First-principles data

Crystal, Symmetry, Case, Method, Remark, Result
intermetallic CuPd2Sn, No. 225, -, r2SCAN-L, -, density of states within about 0.2 eV of the Fermi level 0.393 states/eV per atom; mean Fermi velocity 9.006 10⁵ m/s
intermetallic La2Rh2Ag, No. 10, -1.2% biaxial strain in the (001) plane, DFT (PBEsol), doubtful: it relaxed to a cell whose proportions differ from the given one's by over 8%, "density of states within about 0.2 eV of the Fermi level 0.630 states/eV per atom; energy relative to the unstrained cell 3.054 meV/atom; mean in-plane stress, positive in tension -1.951 GPa"
MnP-type tungsten monophosphide, No. 62, -, r2SCAN+SOC, -, density of states within about 0.2 eV of the Fermi level 0.374 states/eV per atom
zirconium palladium germanide ZrPdGe, No. 187, -, HSE06 hybrid DFT, -, density of states within about 0.2 eV of the Fermi level 0.339 states/eV per atom; mean Fermi velocity 5.585 10⁵ m/s
lutetium copper germanide LuCuGe, No. 186, -, DFT (PBEsol), -, density of states within about 0.2 eV of the Fermi level 0.148 states/eV per atom; shear modulus (Hill average) 70.94 GPa; Young's modulus (Hill average) 174.4 GPa; elastic constant C11 213.6 GPa; elastic constant C12 78.60 GPa; elastic constant C13 63.10 GPa
strontium manganese oxide Sr2MnO3, No. 71, +0.5% uniaxial strain along [010], r2SCAN meta-GGA, -, "density of states within about 0.2 eV of the Fermi level 0.103 states/eV per atom; spin polarisation near the Fermi level 5.15 %; largest spin moment on one atom 3.232 μB; energy relative to the unstrained cell 0.193 meV/atom; uniaxial stress, positive in tension 0.998 GPa"
hafnium nickel phosphide HfNiP, No. 187, -1.2% biaxial strain in the (0001) plane, DFT (PBEsol), -, "density of states within about 0.2 eV of the Fermi level 0.534 states/eV per atom; mean Fermi velocity 4.424 10⁵ m/s; energy relative to the unstrained cell 5.129 meV/atom; mean in-plane stress, positive in tension -5.045 GPa"
hafnium platinum silicide Hf2PtSi2, No. 71, -, r2SCAN meta-GGA, -, density of states within about 0.2 eV of the Fermi level 0.453 states/eV per atom
intermetallic BaScMg, No. 74, -, MS-PBEl, -, density of states within about 0.2 eV of the Fermi level 1.279 states/eV per atom
Ti2Zr4B3C, No. 5, on the lattice of Hf2Zr4B3C, DFT (PBEsol), -, density of states within about 0.2 eV of the Fermi level 0.664 states/eV per atom
intermetallic MgLuAu2Zn2, No. 164, -, DFT-LDA, -, density of states within about 0.2 eV of the Fermi level 0.411 states/eV per atom
intermetallic Au4Co3, No. 139, -, r2SCAN meta-GGA, doubtful: it relaxed to a cell whose proportions differ from the given one's by over 8%, density of states within about 0.2 eV of the Fermi level 0.457 states/eV per atom; spin polarisation near the Fermi level -39.40 %; largest spin moment on one atom 2.148 μB
Ga2SeTe2, R-3m, -, LDA (VWN), -, density of states within about 0.2 eV of the Fermi level 0.417 states/eV per atom
D022-MgAl3, I4/mmm, -, DFT-LDA, -, density of states within about 0.2 eV of the Fermi level 0.387 states/eV per atom; mean Fermi velocity 12.14 10⁵ m/s
indium nitride In2N, No. 166, on the lattice of Sc2N, r2SCAN+D3(BJ), -, density of states within about 0.2 eV of the Fermi level 0.254 states/eV per atom
tantalum(II) oxide, No. 129, -1.2% uniaxial strain along [001], r2SCAN meta-GGA, -, density of states within about 0.2 eV of the Fermi level 0.608 states/eV per atom; mean Fermi velocity 4.194 10⁵ m/s
dihafnium silicide, No. 140, "+2.4% biaxial strain in the (001) plane, other dimensions held", HSE06 hybrid DFT, -, "density of states within about 0.2 eV of the Fermi level 0.335 states/eV per atom; energy relative to the unstrained cell 22.89 meV/atom; mean in-plane stress, positive in tension 7.787 GPa"
infinite-layer CaFeO2, No. 123, on the lattice of CaCuO2, WC, -, density of states within about 0.2 eV of the Fermi level 0.465 states/eV per atom; mean Fermi velocity 3.645 10⁵ m/s; spin polarisation near the Fermi level -59.10 %; largest spin moment on one atom 2.636 μB
cobalt platinum selenide CoPtSe4, No. 10, +3% uniaxial strain along [010], r2SCAN meta-GGA, -, density of states within about 0.2 eV of the Fermi level 0.289 states/eV per atom
intermetallic Pd2AgZn, No. 225, at 8 GPa, DFT-LDA, -, density of states within about 0.2 eV of the Fermi level 0.186 states/eV per atom; mean Fermi velocity 9.556 10⁵ m/s
ordered Ta2Ge0.5Si0.5, No. 97, -, r2SCAN+rVV10, -, density of states within about 0.2 eV of the Fermi level 0.519 states/eV per atom
Co3PtGeSi3, No. 146, -, r2SCAN meta-GGA, -, density of states within about 0.2 eV of the Fermi level 0.441 states/eV per atom
strontium nickel phosphide SrNiP, No. 187, on the lattice of SrPtP, HSE06 hybrid DFT, -, density of states within about 0.2 eV of the Fermi level 0.446 states/eV per atom; spin polarisation near the Fermi level -26.25 %
intermetallic MoPd, No. 51, -, r2SCAN meta-GGA, -, "density of states within about 0.2 eV of the Fermi level 0.764 states/eV per atom; mean Fermi velocity 3.971 10⁵ m/s; Drude plasma energy (mean over directions) 5.421 eV; resistivity times mean free path, ρλ (mean over directions) 8.548 10⁻¹⁶ Ω m²"